Calculated properties

- SnSi4Ge5 in Cm, No. 8: DFT (PBEsol) (remark: doubtful: the gap is so narrow that the bands may be inverted) hole effective mass (harmonic mean over directions) 0.117 mₑ
- SnHgS2 in P4mm, No. 99: rSCAN (remark: doubtful: it includes the strain energy of another functional's geometry) formation enthalpy -0.10 eV/atom